a collision-limit estimate on PBE0-D3(BJ) predicts that the gas-phase reaction ZrEtCl3 → ZrEtCl2 + Cl (remark: not checked against measurements) has a log10 of an upper bound on the high-pressure rate constant in s⁻¹ (200 °C) of -37.1, a log10 of an upper bound on the high-pressure rate constant in s⁻¹ (300 °C) of -27.7 and a log10 of an upper bound on the high-pressure rate constant in s⁻¹ (400 °C) of -21.1.
r2SCAN molecular dynamics predicts that one impact of a neutral 25 eV Cl atom on clean Ru(0001) (normal incidence, aimed 0.1 Å from the topmost Ru atom, impact parameters 0.10 Å to top-layer Ru and 1.48 Å to Ru lying 2.0 Å below the top, slab temperature 0 K, depth measured from the topmost host atom (negative above it)) (remark: one trajectory, not a mean) has a kinetic energy of the projectile (at 0.7 fs) of 26.77 eV, a kinetic energy of the projectile (at 5.9 fs) of 27.84 eV, a kinetic energy of the projectile (at 11 fs) of 28.19 eV, a kinetic energy of the projectile (at 16.4 fs) of 16.41 eV, a kinetic energy of the projectile (at 19.6 fs) of 1.57 eV and a kinetic energy of the projectile (at 29.2 fs) of 8.17 eV.
DD-RSH-CAM predicts that Re_Ga in beta-Ga2O3 (space group C2/m, no. 12) (4i Wyckoff site, 6 O neighbours, mean distance 2.00 Å) (remark: spin-orbit coupling matters here, and is left out; less sure for a partly filled d or f shell; the carriers may be the host's own; a charge may not be stable; the host's gap may be too wide) has a transition level above valence band (+4/+3) of 1.04 eV and a transition level below conduction band (+4/+3) of 4.70 eV.
rev-vdW-DF2 gives the surface step C2H5* + O* → CH3CH* + OH* on the (111) face of rhodium a C-H distance in the transition state (breaking bond) of 1.50 Å, a H-O distance in the transition state (forming bond) of 1.38 Å, a magnitude of the transition state's imaginary frequency (rigid slab) of 1519 cm-1, a net Bader charge on the adsorbate in the transition state of -0.73 e and a zero-point correction to the forward barrier of -0.17 eV.
PBEsol on HSE06 geometries predicts that Fe_i in m-HfO2 (charge +1, spin 3/2, about Ci symmetry, nucleus: Hf with 7 O at 2.08 to 2.26 Å and 1 Fe at 2.48 Å, 2.48 Å from the atom with the most spin, mean of 2 alike) (remark: hardly checked against measurements for such a metal; the isotropic part lacks core polarization) has an isotropic ¹⁷⁷Hf hyperfine coupling a of -4.72 MHz and an axial ¹⁷⁷Hf hyperfine coupling b (A∥ = a + 2b) of -0.39 MHz.
r2SCAN+rVV10 predicts that the reaction [C4H10O3P]* + Mo(CO)6 → [C4H10O3P]Mo(CO)5* + CO at a full inhibitor layer of butylphosphonic acid (bound by BuPO3H2 + OH* → PC4H10O3* + H2O; 3.4 per nm²), less one molecule per cell, on a-SiO2 slab with 4.1 surface OH per nm² (1.45 nm² surface unit cell) (remark: not checked against measurements; one patch of a glass that a learned potential made; the separated products may be too high; the slab has a lower form) has a reaction energy (from the separated reactants to the separated products) of 0.08 eV.
DFT-r2SCAN gives O vacancy close to the Si(001)/Si4O5N2 interface (4.7 Å into the amorphous Si4O5N2 from interface 1, total charge 0, reaction: among the atoms of Si-Si + a free H atom, a step that forms Si-H) (remark: one path at one site in one model; not checked against measurements) an energy of the final state relative to the neutral site alone and a free H atom of -3.15 eV.
CCSD(T)//ωB97X-D3(BJ) gives F atom loss from gaseous RhF(CO)3 to form Rh(CO)3 (remark: not checked against measurements) a bond dissociation energy at 0 K of 4.37 eV.
r2SCAN-D4//PBE0-D3(BJ) gives the gas-phase reaction BMe2(OEt) → BMe(OEt) + Me (remark: not checked against measurements) a bond dissociation enthalpy at 298 K of 396.3 kJ/mol.
r2SCAN-D4//PBE0-D3(BJ) predicts that the gas-phase reaction V(NMe2)4 + HF → VF(NMe2)3 + HNMe2 (remark: not checked against measurements; the reactants first form a complex; the barrier from the reactants' complex may be much higher) has an activation enthalpy at 298 K (one step, from separated reactants) of -46.9 kJ/mol.
DFT-r2SCAN gives the 11 O atoms (those within 4 Å of the defect) at an O vacancy (charge +2; the missing O was bonded to 3 In and 1 Zn; nearest metals In at 2.4 Å, In at 2.6 Å, Zn at 2.6 Å, In at 2.7 Å and In at 3.3 Å) in amorphous In-Ga-Zn-O (In:Ga:Zn = 4:1:1) (remark: not checked against measurements; a learned potential made the glass; without the cell's charged background, about 0.2 eV higher per unit of positive charge) a mean initial-state O 1s binding-energy shift (relative to the same atoms without the defect) of 0.14 eV.
CCSD(T)//ωB97X-D3(BJ) gives the gas-phase dissociation AlMe2(OSiH3) → AlMe2 + SiH3O (remark: not checked against measurements) a bond dissociation energy at 0 K of 6.01 eV.